Simulation summary

Formula, Space group, Theory, Density of states within about 0.2 eV of the Fermi level [states/eV per atom], Mean Fermi velocity [10⁵ m/s]
1T-NbSe₂, P3̄m1, SCAN, 0.588, 4.650